TaNbIn intermetallic (I4mm, #107), (100)-oriented surface, 8.7 Å thick
functional: r²SCAN
work function: 3.7 eV

Ti3Mo2 intermetallic, (0001)-oriented slab, approximately 9 Å thick, {111} in cubic notation, with vanadium replacing the outermost titanium
functional: r²SCAN
remark: doubtful
work function: 4.1 eV

Pu2Rh2In intermetallic (P4/mbm, #127), (100)-oriented surface, 11.1 Å thick
functional: GGA-PBEsol
work function: 3.2 eV

MoRh2Al intermetallic (P4/mmm, #123), (110)-oriented surface, 9.9 Å thick
functional: GGA-PBEsol
work function: 4.7 eV

Ti5VIr6 intermetallic (Immm, #71), (001)-oriented surface, 18.2 Å thick
functional: MS1
work function: 4.6 eV

Sc3RhAl3Si2 (scandium rhodium aluminum silicide) (P-62m, #189), (10-10)-oriented surface, 11.4 Å thick
functional: GGA-PBEsol
work function: 3.5 eV

YFeCrSi2 (yttrium iron chromium silicide) (I-4m2, #119), (100)-oriented surface, 7.7 Å thick
functional: GGA-PBEsol
work function: 4.2 eV

Ba5Mg intermetallic (C2/m, #12), (110)-oriented surface, 8.3 Å thick
functional: GGA-PBEsol
work function: 2.4 eV

Hf5In2 intermetallic, (100)-oriented slab, approximately 13 Å thick, {211} in cubic notation
functional: HSE
work function: 3.7 eV

Ni4Zn intermetallic (I4/m, #87), (110)-oriented surface, 3.9 Å thick
functional: vdW-DF2
work function: 4.3 eV

HfZrTaSe6 (R3), sheet, 1 layer
functional: rev-vdW-DF2
work function: 5.2 eV

MgScZrIr intermetallic (F-43m, #216), (110)-oriented surface, 18.8 Å thick
functional: r²SCAN
remark: doubtful: the cells may differ in a second way, such as a distortion that only some of them made, so their differences needn't come from the stated change
work function: 3.1 eV

β-LiSn(001) slab, 4.3 Å thick
functional: optB88-vdW
work function: 3.8 eV

La3RhAu intermetallic, (110)-oriented slab, slab thickness of about 12 Å, surface indexed in the ordered cell
functional: HSE
work function: 2.8 eV

Hf4ZrSTe9, neutral V_Te defect (site 4 of 9) in a sheet, 30 atoms per supercell
functional: GGA-PBEsol
work function: 4.7 eV

Cr2NiB2 (Immm), (010) surface, 10.8 Å film
functional: r²SCAN
work function: 5.4 eV